CHGNet 0.3.0 (machine-learned potential) gives a (0001)-oriented alpha-titanium surface (space group No. 194) (6.9 Å film) a surface energy of 0.64 J/m2. When Ti (P63/mmc) is measured, the mean surface energy is 1.7 J/m².